C (space group Fd-3m), Y on C's site, neutral, 1 unpaired electron / HSE06 (remark: from a small supercell, whose images affect the defect strongly) / d_NN(Y–C): 1.92 Å / distance between Y and its 2nd closest neighboring C atom: 1.92 Å / d(Y–C) for the 3rd–4th nearest C atoms: 2.02 Å